Computed values

[r2SCAN+U] Ti3O5 [C2/m]: maximum local magnetic moment = 0.59 μ_B, saturation magnetisation μ_0M_s = 0.00 T, energy advantage of parallel spin alignment over the best alternative arrangement = -65 meV per magnetic atom